DFT results

Compound & Space group & Case & Method & Remark & Surface energy [J/m2] \\
\hline
NaYZn$_{2}$F$_{8}$ & I422, tetragonal & (213) facet & DFT (r2SCAN) & - & 0.57 \\
Zn$_{2}$Sn$_{2}$AsP$_{3}$ & C2, monoclinic & (100) facet & DFT (r2SCAN) & may be polar & 1.00 \\
BaSrNBr & R3m, rhombohedral & (10$\bar{1}$4) facet & DFT (r2SCAN) & - & 0.34 \\
Y$_{5}$V$_{2}$O$_{12}$ & P$\bar{1}$, triclinic & (1$\bar{1}$0) facet & r2SCAN+U & - & 1.25 \\
Ca$_{2}$Si$_{5}$N$_{8}$ & Cc, monoclinic & (001) facet & DFT (r2SCAN) & may be polar & 2.20 \\
ZnBeO$_{2}$ & Pna2$_{1}$, orthorhombic & (100) facet & DFT (r2SCAN) & - & 1.20 \\
La$_{3}$Ni$_{2}$B$_{2}$N$_{3}$ & I4/mmm, tetragonal & (114) facet, NSP calculation & DFT (r2SCAN) & - & 1.17 \\
ScSbTe$_{3}$ & Pnma, orthorhombic & (102) facet & r2SCAN+rVV10 & may be polar & 0.31 \\
Li$_{2}$B$_{2}$S$_{5}$ & Cmcm, orthorhombic & (112) facet & DFT (r2SCAN) & - & 0.18 \\
Hf$_{2}$Ni & I4/mcm, tetragonal & (100) facet, NSP calculation & DFT (r2SCAN) & - & 2.14 \\
Sc6FeAs2 & P-62m & (0001) surface, no spin & DFT (PBEsol) & - & 1.44 \\
MnCo$_{3}$Ge$_{2}$ & P$\bar{3}$m1, trigonal & (10$\bar{1}$2) facet & DFT (r2SCAN) & - & 1.59 \\
Cs4KHg3F12 & Im-3m & (110) surface & DFT (r2SCAN) & - & 0.34 \\
MgTe$_{6}$O$_{13}$ & R$\bar{3}$, rhombohedral & (3$\bar{1}$$\bar{2}$4) facet & DFT (r2SCAN) & - & 0.41 \\
ZrCoBi & F$\bar{4}$3m, cubic & (210) facet, NSP calculation & r2SCAN+rVV10 & may be polar & 2.03 \\
Hf$_{3}$V$_{2}$Ga$_{6}$ & Pmmn, orthorhombic & (101) facet & DFT (r2SCAN) & - & 1.77 \\